{"compound": "NbNiSn", "space_group": "P6₃/mmc", "system": "Zn(Sn) defect, sublattice concentration 1/12", "method": "r2SCAN+SOC", "remark": "doubtful: it includes the strain energy of another functional's geometry", "energy of substitution [eV]": 0.0}
{"compound": "Ru2GaB", "space_group": "C2/c", "system": "Pt substituting for Ru, 1 in 12", "method": "PBEsol", "energy of substitution [eV]": 0.2}
{"compound": "ZrV₂Te₆", "system": "P(Te) defect (next to 2 V and 1 Zr) in a sheet, sublattice concentration 1/18", "method": "r2SCAN+D3(BJ)-ATM", "remark": "doubtful: it includes the strain energy of another functional's geometry", "energy of substitution [eV]": 0.7}
{"compound": "RhSn2", "space_group": "I4/mcm", "system": "Pd substituting for Rh, 1 in 8", "method": "N12", "energy of substitution [eV]": 0.2}
{"compound": "Mo₃Pt₂Cu₃", "space_group": "P-4m2", "system": "Ga(Pt) defect (next to 8 Cu and 4 Mo), sublattice concentration 1/8", "method": "PBEsol", "energy of substitution [eV]": 0.6}
{"compound": "Sr₃Nb₄O₁₂", "space_group": "Im-3", "system": "Hf(Nb) defect, sublattice concentration 1/8", "method": "HSE06", "energy of substitution [eV]": -2.5}
{"compound": "MnGa", "space_group": "R-3m", "system": "Fe(Mn) defect (site 1 of 3), sublattice concentration 1/13", "method": "r²SCAN", "energy of substitution [eV]": -0.4}
{"compound": "Ti₆Al₂N", "space_group": "P-3m1", "system": "Zn(Al) defect, sublattice concentration 1/6", "method": "LDA", "remark": "doubtful: it includes the strain energy of another functional's geometry", "energy of substitution [eV]": 0.6}
{"compound": "CoCu₇", "space_group": "P2/m", "system": "Au(Cu) defect (site 4 of 5), sublattice concentration 1/28", "method": "vdW-DF-cx", "remark": "doubtful: it includes the strain energy of another functional's geometry", "energy of substitution [eV]": 0.2}
{"compound": "potassium tantalum oxide", "space_group": "C2/c", "system": "Ba(K) defect, sublattice concentration 1/8", "method": "r²SCAN", "energy of substitution [eV]": -1.1}
{"compound": "ScTiCu₄GaAl", "space_group": "P4/mmm", "system": "Zn(Cu) defect, sublattice concentration 1/16", "method": "PBEsol", "energy of substitution [eV]": 0.3}
{"compound": "Ti₂Co₄Al₃", "space_group": "P-3m1", "system": "Si(Al) defect (14-fold site), sublattice concentration 1/12", "method": "HSE06", "remark": "doubtful", "energy of substitution [eV]": 0.1}
{"compound": "MoCoNi₂Si₅", "space_group": "I-4m2", "system": "Re(Mo) defect, sublattice concentration 1/5", "method": "AM05", "remark": "doubtful: it includes the strain energy of another functional's geometry", "energy of substitution [eV]": 0.6}
{"compound": "SnSi₉", "space_group": "Cm", "system": "P(Si) defect (site 1 of 5), sublattice concentration 1/27", "method": "r2SCAN+SOC", "remark": "doubtful: it includes the strain energy of another functional's geometry", "energy of substitution [eV]": 0.4}
{"compound": "discandium carbide", "space_group": "P-3m1", "system": "Ca(Sc) defect, sublattice concentration 1/18", "method": "HSE06", "energy of substitution [eV]": 1.5}
{"compound": "MnPd₁₂Au₃", "space_group": "P4/mmm", "system": "Zn(Pd) defect (site 5 of 5), sublattice concentration 1/24", "method": "PBEsol", "energy of substitution [eV]": -1.2}
{"compound": "Ba2Cd", "space_group": "I4/mmm", "system": "Sn substituting for Cd, 1 in 9", "method": "r2SCAN+D3(BJ)-ATM", "energy of substitution [eV]": -1.1}
{"compound": "Zr₃GeN", "space_group": "Cmcm", "system": "Mo(Zr) defect (14-fold site), sublattice concentration 1/18", "method": "PET-OMAD-S (machine-learned potential)", "energy of substitution [eV]": 1.7}
{"compound": "Ga5Al3As6Sb2", "space_group": "Pm", "system": "Se substituting for Sb (next to 1 Al and 3 Ga), 1 in 4", "method": "HSE06", "remark": "doubtful", "energy of substitution [eV]": 0.1}
{"compound": "MgCd₃S₃Se", "space_group": "Pm", "system": "P(S) defect (site 3 of 3), sublattice concentration 1/12", "method": "TM", "remark": "doubtful: it includes the strain energy of another functional's geometry", "energy of substitution [eV]": 2.8}
{"compound": "Mo₃Pd₁₃", "space_group": "Amm2", "system": "Ni(Pd) defect (site 1 of 7), sublattice concentration 1/26", "method": "PBEsol", "energy of substitution [eV]": 0.3}
{"compound": "NaC", "space_group": "Immm", "system": "Mg substituting for Na, 1 in 16", "method": "HSE06", "remark": "doubtful: it includes the strain energy of another functional's geometry", "energy of substitution [eV]": 1.4}
{"compound": "MnAu₃Cu₄", "space_group": "Pmma", "system": "Zn(Mn) defect, sublattice concentration 1/4", "method": "r²SCAN", "energy of substitution [eV]": 0.0}
{"compound": "Ag₂SiS₃", "space_group": "Cmc2₁", "system": "Sn(Si) defect, sublattice concentration 1/6", "method": "PBEsol", "energy of substitution [eV]": 1.0}